Simulation summary

Hf2SiN4 in I-42d
functional: PET-OMAD-S+D3(BJ) (machine-learned potential)
formation enthalpy: -1.6 eV/atom

Sn3CuO4 in P4/mmm
functional: PBEsol
remark: doubtful: it includes the strain energy of another functional's geometry
formation enthalpy: -0.8 eV/atom